[PET-OMat-S (machine-learned potential)] RhAl3 [P63/mmc]: elastic constant C44 = 41.81 GPa, Poisson's ratio (Hill average) = 0.326, longitudinal speed of sound in a polycrystal = 6.373 km/s, transverse speed of sound in a polycrystal = 3.240 km/s, elastic Debye temperature = 433.1 K